First-principles data

## NaSmSiO4 [Pnma]
DFT (r2SCAN) results
CBM effective mass: 0.54 mₑ

## C<sub>36</sub>H<sub>20</sub>N<sub>10</sub>O<sub>10</sub>Pb<sub>2</sub> [P-1]
r2SCAN+rVV10 results
number of 6s electrons per lead atom in filled states: 1.9
VBM-referenced center of mass of the occupied Pb 6s partial DOS: -5.01 eV
number of 6p electrons per lead atom in filled states: 1.0
VBM-referenced center of mass of the occupied Pb 6p partial DOS: -3.05 eV
number of 2p electrons per carbon atom in filled states: 2.7
VBM-referenced center of mass of the occupied C 2p partial DOS: -5.05 eV

## SnPd<sub>2</sub>SrSi [P4/nmm]
DFT (r2SCAN) results
4d-projected local density of states at the Fermi level per eV per strontium atom: 0.46
4d-projected local density of states at the Fermi level per eV per palladium atom: 0.27
5s-projected local density of states at the Fermi level per eV per tin atom: 0.059
5p-projected local density of states at the Fermi level per eV per tin atom: 0.42
3p-projected local density of states at the Fermi level per eV per silicon atom: 0.65

## Zn<sub>2</sub>K<sub>3</sub>F<sub>9</sub> [P-3m1]
DFT (r2SCAN) results
mean net atomic charge of K from Bader analysis: 0.91 e
mean net atomic charge of Zn from Bader analysis: 1.68 e
mean net atomic charge of F from Bader analysis: -0.68 e

## CuMnSc<sub>2</sub>C [P4/mmm]
DFT (r2SCAN) results
interband part of Im ε(ω) at a photon energy of 0.5 eV: 51
interband part of Im ε(ω) at a photon energy of 0.75 eV: 29
interband part of Im ε(ω) at a photon energy of 1 eV: 17
interband part of Im ε(ω) at a photon energy of 1.25 eV: 16
interband part of Im ε(ω) at a photon energy of 1.5 eV: 19
interband part of Im ε(ω) at a photon energy of 2 eV: 11

## Rh<sub>3</sub>MnLa<sub>2</sub>Sb<sub>4</sub> [P-4m2]
DFT (r2SCAN) results
theoretical band gap with SOC: 0.00 eV

## EuBe2(BO3)2 [Fddd]
DFT (r2SCAN) results
formation energy per atom: -2.90 eV per atom

## SrLa2Ga4 [Immm]
DFT (r2SCAN) results
C<sub>11</sub>: 100 GPa
C<sub>12</sub>: 27.0 GPa
C<sub>13</sub>: 30.8 GPa
C<sub>22</sub>: 85.2 GPa
C<sub>23</sub>: 27.9 GPa
C<sub>33</sub>: 97.2 GPa